Simulation summary

formula  symmetry  system  functional  remark  result
Ge on Ir's site in amorphous Ir45Ta55  -  mean over sites  RPBE on r2SCAN geometries  not checked against measurements; a learned potential made the glass; only 2 sites gave a value  substitution energy with bulk Ge and bulk Ir as reference states 0.81 eV
V2AlC  P63/mmc  Nb migration by the vacancy mechanism, on Al's site, paired with a vacancy of Al  PBEsol on r2SCAN geometries  not checked against measurements; activation energies built on it missed their lab check  migration energy in the (001) plane 1.05 eV; E_saddle,max (solute hops) − E_min (solute–vacancy pair) 1.05 eV
monoclinic CoGe  -  single-crystalline, (010) top surface, I ∥ [001], specularity parameter p = 0 at all surfaces  r2SCAN + a Boltzmann size-effect model  not checked against measurements; its bulk resistivity comes from a calculation that missed its lab check  thin-film resistivity at 295 K and 5 nm thickness 60.8 uOhm cm; thin-film resistivity at 295 K and 10 nm thickness 50.2 uOhm cm; thin-film resistivity at 295 K and 20 nm thickness 43.7 uOhm cm
rhombohedral LaAlO3  R-3c  Mg on Al's site next to N on O's site, charge +2, atom: Al with 4 O at 1.72 to 1.96 Å and 1 N at 1.84 Å, 1.8 Å from the defect  HSE06 ΔSCF on r2SCAN geometries  such values missed their lab check, which had only other elements  Al 2p BE shift vs. pristine crystal 0.22 eV
amorphous Al2O3/bixbyite In2O3(001) heterostructure containing a near-interface N_O center with extra H  -  in bixbyite In2O3, 7.2 Å from interface 1  r2SCAN  one site in one model; one charge is only metastable; the passivant doesn't stay bonded at the defect; a nearby site is lower; a lower state of another sort isn't counted; includes a wider rearrangement of the stack; an unsure charge correction; its depth differs with its charge; the same calculation in HSE06 missed its lab check  ε(+6/+5) above EV of bixbyite In2O3 -0.02 eV
aqueous conversion of [Ce(C2H4O7P2)(H2O)4]⁻ (roughly pentagonal bipyramidal, doublet, ligand bound by 3 phosphoryl O, protonated at alcohol O) to [Ce(C2H5O7P2)(OH)(H2O)5]⁻ (square antiprismatic, doublet, ligand bound by 2 phosphoryl O, protonated at alcohol O and phosphoryl O)  -  balanced by liquid water; ligand, in any protonation state: 1-hydroxyethane-1,1-diphosphonate  PBE0-D3(BJ)/SMD//B3LYP-D4 with no outer waters  not checked against measurements  ΔG° at 25 °C 21.7 kJ/mol
the aqueous cleavage of the Si-O bond of Si(OSiH3)(OH)2-OSiH3 (a cluster model of SiO2) by acid hydrolysis with H3O⁺  -  2 further explicit waters, etchant at 1 mol/L, associative path  ωB97M-V/SMD//B3LYP-D4  this method missed its lab check; probably too high, as the hydronium must stay beside the bond  reactant complex (RC) electronic energy relative to infinitely separated reactants -31.5 kJ/mol; E_elec rel. to isolated reactants (TS1, Si-O formation/H transfer) 19.9 kJ/mol; Eel(adduct intermediate) − Eel(separated reactants) 11.0 kJ/mol; electronic energy ΔEel of the second TS (H transfer with rupture of the Si–O bond) referenced to the infinitely separated reactants 22.6 kJ/mol; electronic energy change from the isolated reactants to the product complex -14.9 kJ/mol
β-N4Si3  #176  Si_N–Mg_Si center, 3-coordinate N site, mean N–Si bond length 1.74 Å, spin-only moments 1 μB (charge -2) and 0 μB (charge -3)  HISS  the pair isn't bound at some charges; such barriers missed their lab check, and real ones can be far lower  classical electron-capture energy barrier from the crossing of the configuration-coordinate curves, initial charge -2 0.12 eV; activation barrier for capture of an electron at charge -2, Marcus model 0.05 eV